First-principles data

crystal, space group, system, functional, DOS within ~0.4 eV of EF [states/eV per atom]
NbW2Mo5, I4/mmm, "neutral W vacancy (V(W)), 32 atoms per supercell", DFT-PBEsol, 0.616